First-principles data

At the r²SCAN+U level, Ti5O9 (P-1) shows an effective electron mass along a direction 13° from [010] of 7.7 m0, an electron effective mass at 42° from the normal to the bc plane of 26 m0 and an electron m* at 30° relative to the a–b plane normal of 49 m0.

At the r²SCAN+rVV10 level, PH4Br (P4/nmm) shows an electron effective mass in the ab plane of 0.44 m0 and a c-axis electron effective mass of 0.59 m0.